Computed values

r2SCAN run on cubic Na2Ca3Al2F14 (I213) finished: electron density of states mass = 0.59 m_e, effective density of conduction states at 300 K = 1.1e+19 per cm³, distance to the next conduction band = 1.74 eV, hole density of states mass = 28 m_e, effective density of valence states at 300 K = 3.8e+21 per cm³, distance to the next valence band = 0.00 eV
r2SCAN run on trigonal Cs3AcSb2O8 (P-3m1) finished: electron density of states mass = 0.48 m_e, effective density of conduction states at 300 K = 8.2e+18 per cm³, distance to the next conduction band = 1.15 eV, hole mass = 7.8 m_e, hole density of states mass = 12 m_e, effective density of valence states at 300 K = 9.9e+20 per cm³
r2SCAN+rVV10 run on monoclinic Cs2KTl3Br6 (C2/m) finished: electron density of states mass = 1.3 m_e, effective density of conduction states at 300 K = 3.6e+19 per cm³, distance to the next conduction band = 0.18 eV, hole mass = 2.0 m_e, hole density of states mass = 3.8 m_e, effective density of valence states at 300 K = 1.8e+20 per cm³
r2SCAN run on cubic Ba2CePaO6 (Fm-3m) finished: electron density of states mass = 24 m_e, effective density of conduction states at 300 K = 3e+21 per cm³, distance to the next conduction band of its spin = 0.26 eV, distance to the conduction bottom of the other spin = 0.06 eV, hole density of states mass = 31 m_e, effective density of valence states at 300 K = 4.3e+21 per cm³